DFT results

According to PBE, Al₃P₂Sb [P3m1, #156] (remark: doubtful: it includes the strain energy of another functional's geometry) has a formation energy from the elements of -0.4 eV atom⁻¹. At the LDA level, ordered AlP₀.₅As₀.₅ [R3m, #160] (under uniaxial strain of +3% in the [0001] direction, other dimensions fixed) shows an effective mass of electrons of 0.33 m₀. At the HSE06@PBE level, CaZrO₂I₂ [P4mm, #99] (at 0.5 gigapascals) shows a calculated band gap of 2.1 eV. At the r2SCAN+D3(BJ) level, In₂SbBr [Cm, #8] shows a V/N of 34 Å^3/atom. At the HSE06 level, PtP2 [Pa-3] (on the lattice of PtAs2) shows a calculated Eg^dir of 1.583 eV. According to PBE, DyFe6Ni6B6 [C2/m] has a V/N of 10 Å^3/atom. According to LDA, WVO4 [P21/c] (remark: doubtful: it includes the strain energy of another functional's geometry) has a formation energy from the elements of -2.5 eV atom⁻¹. At the MACE-MPA-0+D3(BJ) (machine-learned potential) level, AuAgO₈I₂ [R3m, #160] shows a V/N of 33 Å^3/atom.